Computed values

Calculations on Mg2PbGeO4 (space group Cm, No. 8) with rev-vdW-DF2 yield a mean distance from the Pb site to its 5 nearest neighbours of 2.529 Å. Calculations on PbPSe3 (space group P21/c, No. 14) with PBE yield a mean distance from the Pb site to its 5 nearest neighbours of 3.189 Å.